Crystal  System  Theory  Remark  Result
rutile TiO2 with 4 Ga for Ti and 2 O vacancies in 8 formula units  lowest arrangement found, stress-free, space group P1, the ideal rutile cell's axes a ≤ b, single domain at 0 K and fixed strain  PBEsol  the same calculation in r2SCAN+rVV10 missed its lab check; the rutile cell is probably only metastable; undoped rutile TiO2 comes out much too soft  isotropic average of the static dielectric tensor 29.1; static dielectric tensor component εaa 32.1; static κ along the b axis 31.6; static permittivity parallel to the c axis 23.5
polar orthorhombic HfO2 (space group 29) with a cation-site Ti fraction of 3.12%  fully relaxed, single Hf31TiO64 SQS  r2SCAN  -  tr(ε^S)/3 (static, relative) 22.9; static k value along the long a-axis at fixed strain 20.1; low-frequency dielectric constant along [010], clamped cell 25.1; εcc(0) at fixed strain, c being the polar axis 23.4
anatase-based superlattice with TiO2 and SiO2 layers parallel to the (100) plane  1 and 1 cation planes in turn, stress-free, space group P21/m, the ideal anatase cell's axes, single domain at 0 K and fixed strain  LDA  the same calculation in r2SCAN+rVV10 missed its lab check  isotropic average of the static dielectric tensor 13.7; out-of-plane static dielectric constant 14.3; static dielectric tensor component εaa 14.4; static κ along the b axis 15.9; static permittivity parallel to the c axis 10.7
tetragonal (P42/nmc) HfO2 with Ba on 6.25% of the cation sites and compensating vacancies on 3.12% of the O sites  clamped to the polar phase's (001) plane at +2% biaxial strain, in its own lowest orientation, one quasi-random Hf30Ba2O62 cell  r2SCAN  the same calculation in r2SCAN+rVV10 missed its lab check; the tetragonal cell is distorted, and is tetragonal only on average  tr(ε^S)/3 (static, relative) 28.6; static εzz at fixed strain, z along the film normal and the fourfold axis normal to z 33.8; smallest principal component of the clamped static dielectric tensor 21.8; intermediate principal value of the clamped static dielectric tensor 29.3; largest principal static εr at constant strain 34.6
rutile TiO2–SnO2 with (001) superlattice ordering  stress-free stack of alternating 2- and 2-cation-plane slabs, P-421m, ideal rutile coordinates with b ≥ a, evaluated for one domain at 0 K and constant strain  PBEsol  the same calculation in r2SCAN+rVV10 missed its lab check; undoped rutile TiO2 comes out much too soft  isotropic average of the static dielectric tensor 81.2; out-of-plane static dielectric constant 26.4; static dielectric tensor component εaa 109; static κ along the b axis 109; static permittivity parallel to the c axis 26.4
monoclinic (P21/c) Hf0.5Zr0.5O2 with Y on 3.12% of the cation sites, Ga on 3.12% of the cation sites and compensating vacancies on 1.56% of the O sites  stress-free, one quasi-random Hf15Zr15YGaO63 cell  r2SCAN+rVV10  -  tr(ε^S)/3 (static, relative) 18.5; smallest principal component of the clamped static dielectric tensor 15.8; intermediate principal value of the clamped static dielectric tensor 19.4; largest principal static εr at constant strain 20.4
charge-compensated Ba-doped tetragonal Hf0.25Zr0.75O2 (P42/nmc) with Ba on 6.25% of cation sites and vacancies on 3.12% of O sites  fully relaxed, single Zr23Hf7Ba2O62 SQS  r2SCAN  the same calculation in r2SCAN+rVV10 missed its lab check; the tetragonal cell is distorted, and is tetragonal only on average; linear only in small fields  tr(ε^S)/3 (static, relative) 39.4; smallest principal component of the clamped static dielectric tensor 30.0; intermediate principal value of the clamped static dielectric tensor 38.3; largest principal static εr at constant strain 49.8
monoclinic (P21/c) Hf0.25Zr0.75O2 with Sc on 6.25% of the cation sites and compensating vacancies on 1.56% of the O sites  stress-free, one quasi-random Zr23Hf7Sc2O63 cell  HSE06  -  tr(ε^S)/3 (static, relative) 18.5; smallest principal component of the clamped static dielectric tensor 15.8; intermediate principal value of the clamped static dielectric tensor 19.1; largest principal static εr at constant strain 20.5
polar orthorhombic Hf0.5Zr0.5O2 (space group 29) with a cation-site Ce fraction of 6.25%  (001) film, +3% biaxial strain, one Hf15Zr15Ce2O64 SQS  r2SCAN  not checked against measurements  tr(ε^S)/3 (static, relative) 30.4; static dielectric constant normal to the film at fixed strain 32.0; tr(ε∞)/3 4.98; static k value along the long a-axis at fixed strain 22.2; low-frequency dielectric constant along [010], clamped cell 37.0; εcc(0) at fixed strain, c being the polar axis 32.0
P21/c-phase ZrO2 with 6.25% of cation sites Y, 3.12% of cation sites Si and 1.56% of O sites vacant to compensate charge  fully relaxed, single Zr29Y2SiO63 SQS  LDA  -  tr(ε^S)/3 (static, relative) 19.1; smallest principal component of the clamped static dielectric tensor 16.3; intermediate principal value of the clamped static dielectric tensor 19.2; largest principal static εr at constant strain 21.6
tetragonal (P42/nmc) ZrO2 with Sr on 3.12% of the cation sites and compensating vacancies on 1.56% of the O sites  stress-free, one quasi-random Zr31SrO63 cell  r2SCAN+rVV10  this method missed its lab check; functionals disagree widely  tr(ε^S)/3 (static, relative) 52.5; smallest principal component of the clamped static dielectric tensor 21.9; intermediate principal value of the clamped static dielectric tensor 65.7; largest principal static εr at constant strain 70.0
Ti-doped tetragonal HfO2 (P42/nmc) with 12.5% of the cation sites substituted  εxx = εyy = -2% referred to the polar phase's (111) plane, this phase's own lowest-energy orientation, one SQS realization, Hf28Ti4O64  r2SCAN+rVV10  this method missed its lab check; the tetragonal cell is distorted, and is tetragonal only on average; linear only in small fields; functionals disagree widely; the atoms moved further after the cell was relaxed, which leaves some stress  tr(ε^S)/3 (static, relative) 36.4; static relative permittivity perpendicular to the film plane, strain held fixed, 4-fold axis inclined about 55° to the normal 27.8; smallest principal component of the clamped static dielectric tensor 18.6; intermediate principal value of the clamped static dielectric tensor 31.5; largest principal static εr at constant strain 59.1